DFT results

| Compound | Symmetry | Case | Functional | Remark | Result | experiment |
|---|---|---|---|---|---|---|
| Sn₅BaTe₆ | C2/m | - | HSE | - | computed largest eigenvalue gap in the neighborhood of the Fermi level 0.850 eV; computed energy gap between occupied and unoccupied states 0.850 eV | - |
| PtRh(101) surface | P4/nmm | d_slab = 10.2 Å | r²SCAN | - | mean distance to the closest neighbouring atom 2.636 Å; film thickness (nucleus to nucleus) 9.405 Å; separation of the closest pair of atoms 2.590 Å | - |
| PtLa₈As₃Te₄ | R-3m | Se-for-Te substitution (site 1 of 2), sublattice concentration 1/8 | HSE | - | density of states within about 0.4 eV of the Fermi energy 0.492 states/eV per atom | - |
| InAu₂Ni₂ | C2/c | Sn-for-In substitution, sublattice concentration 1/6 | vdW-DF2 | - | density of states within about 0.4 eV of the Fermi energy 0.618 states/eV per atom | - |
| Pd₃NiCo₂Ti₆ | Cmmm | - | r²SCAN | - | theoretical density 7.664 g cm⁻³; mean distance to the closest neighbouring atom 2.617 Å; cell length a 3.978 Å; b-axis lattice constant 11.94 Å; lattice parameter c 7.147 Å; mean nearest-neighbour (NN) distance of cobalt for a coordination number of 12 2.650 Å | - |
| Ruddlesden–Popper Ti₂Sr₃O₇ | - | Lu-for-Sr substitution (12-fold site), sublattice concentration 1/6 | r²SCAN | - | cell length a 3.906 Å; lattice parameter c 20.29 Å; per-atom volume change ΔV/V0 -0.572 % | - |
| Au2InSn | - | (11-20) film, about 8 Å thick (on the ordered crystal's own axes) | r²SCAN | - | computed energy band gap 0.00 eV | - |
| PtCo₅Mn₆(001) surface | Immm | d_slab = 12.1 Å | GGA-PBEsol | - | computed energy band gap 0.00 eV | - |
| SnSi2 | P2/m | neutral Si-on-Sn antisite (next to 2 Si and 2 Sn), 24-atom cell, Sn-rich | r2SCAN+rVV10 | - | ΔEf -0.43 eV | - |
| Pt₆Sr₂BP | R-3m | neutral Sr vacancy, 30 atoms/cell | r²SCAN | - | average outward displacement of the defect's nearest neighbors -0.031 Å; maximum change in position of a host atom 0.172 Å | - |
| rock-salt MgO | - | - | WC | - | strong-absorption edge at α = 10 × 10⁴ cm⁻¹ 5.484 eV; reflectance (589 nm) 8.281 %; refractive index at a wavelength of 589 nm 1.808; extinction coefficient k at 589 nm 0.000; refractive index at a wavelength of 193 nm 2.062; extinction coefficient k at 193 nm 0.256 | refractive index = 1.736 (fcc, at 589 nm) |
| BaIn2Ir4Sn4 | I-42m | - | GGA-PBEsol | - | E_f -0.42 eV per atom | - |
| Cs4TlCl5 | I4 | (110) surface, 15.1 Å film | DFT-LDA | - | E_vac − E_VBM 5.28 eV | - |
| Nb2RuCo3 | P63/mmc | Ir substituting for Ru, 1 in 6 | r²SCAN | - | density of states within about 0.4 eV of the Fermi energy 1.132 states/eV per atom; spin polarization P close to the Fermi level -12.69 %; cell spin magnetic moment 28.05 μ_B; largest local magnetic moment (spin contribution) 1.635 μ_B | - |
| Nb₂LiKO₆ | R3 | - | r²SCAN | doubtful | directionally averaged hole effective mass (harmonic mean) 2.432 m0 | - |
| NaSO2Br | P21/m | (010) surface, 8.2 Å film | GGA-PBEsol | - | conduction band minimum below the vacuum level 5.00 eV | - |
| Al₆Ge₅ | R-3c | Zn-for-Al substitution, sublattice concentration 1/24 | r²SCAN | - | substitution energy E_sub 0.41 eV | - |
| AlCa₂GeP | P2₁/m | - | GGA-PBEsol | - | G_Hill 26.18 GPa; E_VRH 67.38 GPa; VRH Poisson's ratio 0.287 | - |
| CrTiN | P4/nmm | neutral N vacancy, 24-atom simulation cell, with respect to the elemental phases | PET-OMat-S (machine-learned potential) | - | ΔEf 2.99 eV | - |
| Y₅LaP₂As₄ | C2/m | - | GGA-PBEsol | - | E_f -1.59 eV per atom | - |
| Te₂Se | R3m | sheet, 2L | r2SCAN+D4 | - | cleavage energy Ecl 0.31 J/m^2 | - |
| SrRu2Ge2 | I4/mmm | (100) surface, 4.3 Å film | r²SCAN | - | specific surface energy 1.69 J/m^2 | - |
| SnCuPd | I4/mmm | - | r2SCAN+SOC | - | E_f -0.23 eV per atom | - |
| CoSbTe | P2₁/c | - | MACE-MPA-0 (machine-learned potential) | - | G_Hill 58.20 GPa; E_VRH 145.7 GPa; max. Γ phonon freq. (computed cell) 245.3 cm-1; VRH Poisson's ratio 0.252; longitudinal sound velocity vl (polycrystalline) 4.668 km/s; transverse sound velocity vt of the polycrystalline aggregate 2.687 km/s | - |
| Al₇Cu | Fm-3m | neutral Cu-on-Al antisite (next to 10 Al and 2 Cu), 64-atom simulation cell, Al-rich chemical potentials | HSE | doubtful: it includes the strain energy of another functional's geometry | ΔEf -0.12 eV | - |
| Ag₄LaMg₅ | P4/mmm | neutral Ag-on-Mg antisite (site 2 of 3), 40 atoms/cell | r²SCAN | - | density of states within about 0.4 eV of the Fermi energy 0.404 states/eV per atom | - |
| Sc₂La₅Mg | I4mm | In-for-Mg substitution, sublattice concentration 1/4 | GGA-PBEsol | - | substitution energy E_sub -0.86 eV | - |
| InZr₄N₂ | Cmcm | Zn-for-In substitution, sublattice concentration 1/4 | r²SCAN | - | density of states within about 0.4 eV of the Fermi energy 0.362 states/eV per atom | - |
| CrZrVHfN₄ | Pmm2 | - | PET-OMat-S (machine-learned potential) | - | G_Hill 120.4 GPa; E_VRH 308.0 GPa; max. Γ phonon freq. (computed cell) 568.4 cm-1; VRH Poisson's ratio 0.279; longitudinal sound velocity vl (polycrystalline) 6.812 km/s; transverse sound velocity vt of the polycrystalline aggregate 3.771 km/s | - |
| VNb₅ | C2/m | Mo-for-Nb substitution (site 3 of 3), sublattice concentration 1/20 | PET-OMAD-S (machine-learned potential) | - | substitution energy E_sub -0.31 eV | - |
| LiCl2 | P-1 | - | GW (G₀W₀@r2SCAN) | - | computed largest eigenvalue gap in the neighborhood of the Fermi level 5.894 eV; computed energy gap between occupied and unoccupied states 5.894 eV | - |
| Al₄In₂As₃Sb₃ | P3m1 | P-for-As substitution (site 1 of 3), sublattice concentration 1/9 | r²SCAN | - | cell length a 4.275 Å; lattice parameter c 21.04 Å; mean distance between the dopant and its 4 nearest neighbours 2.524 Å; per-atom volume change ΔV/V0 -0.548 % | - |